monoclinic TlBS₃ (No. 14)
functional: r2SCAN
elastic constant C11: 35.0 GPa
elastic constant C12: 12.1 GPa
elastic constant C13: 16.8 GPa
elastic constant C22: 30.1 GPa
elastic constant C23: 7.2 GPa
elastic constant C33: 82.5 GPa

Ir2CuB2 (I4/mmm)
functional: r2SCAN
absorptive part of the interband relative permittivity at 3 eV: 18
absorptive part of the interband relative permittivity at 5 eV: 9.5